DFT results

| Formula | Space group | System | Method | Result |
|---|---|---|---|---|
| Ir2 Mn1 Sn1 | Fm-3m | - | WC | total magnetic moment per atom 1.22 μ_B/atom |
| Ba2 Ni1 Pt1 S6 | Fm-3m | at 1 GPa | LAK | D(E) averaged from about 0.2 eV below to about 0.2 eV above E_F 1.034 states/eV per atom |